Calculated properties

- PbLaAgS2Se (space group Cmcm): GW (G0W0@r2SCAN) calculated smallest direct gap 2.238 eV
- rhombohedral AlGa3BAs5 (space group R3m): LDA (remark: doubtful: the gap is so narrow that the bands may be crossed or inverted) calculated smallest direct gap 0.125 eV
- monoclinic Cd5MgSe3Te3 (space group Pm): HSE06 calculated smallest direct gap 1.318 eV
- triclinic AuSc3O6 (space group P-1): HSEsol calculated smallest direct gap 3.575 eV
- orthorhombic SnHgAg2S4 (space group Ama2): PBE0 calculated smallest direct gap 1.339 eV; vs experiment: SnHgAg2S4 (wurtzite-stannite, Pmn21): band gap = 1.32 eV
- tetragonal ZnHg2STe2 (space group I-4m2): HSE12 calculated smallest direct gap 0.907 eV
- tetragonal AlNa3F6 (space group I4/mmm): rSCAN calculated smallest direct gap 6.005 eV
- zircon-type YbAsO4, +1.5% uniaxial strain along [001]: HSE12 (remark: 4f levels left out) calculated smallest direct gap 6.457 eV
- orthorhombic Ag5PO4F2 (space group Amm2), +3% uniaxial strain along [100], other dimensions held: HSE06 calculated smallest direct gap 2.056 eV, energy relative to the unstrained cell 3.663 meV/atom, uniaxial stress, positive in tension 2.952 GPa
- alpha-rhombohedral B, +2.4% biaxial strain in the (11-20) plane: optB88-vdW calculated smallest direct gap 1.982 eV; vs experiment: B (amorphous): smallest direct gap = 2.08 eV (298 K, onset of direct absorption, tentative assignment, 0.37 um film, optical absorption)
- Cd2ZnSSe2 (space group Cmc21), +2.4% uniaxial strain along [100]: r2SCAN50 calculated smallest direct gap 4.476 eV
- ZnTa2O6 (space group P42/mnm), +0.5% biaxial strain in the (100) plane: B3PW91 calculated smallest direct gap 4.702 eV, median energy of the optical transitions 9.026 eV; vs experiment: unstrained ZnTa2O6 (Pbcn): band gap = 4.36 eV
- rhombohedral COS (space group R3m), at 1 GPa: TASK calculated smallest direct gap 5.943 eV
- orthorhombic Al3Ga4P2As5 (space group Imm2), at 2 GPa: HSE06 calculated smallest direct gap 2.067 eV
- BeZnSe2 (space group Pmc21): HSE06 calculated smallest direct gap 3.443 eV, hole mass (harmonic mean over directions) 0.431 m_e
- tetragonal TiCu2MgTe4 (space group I-4): PBEsol calculated smallest direct gap 0.910 eV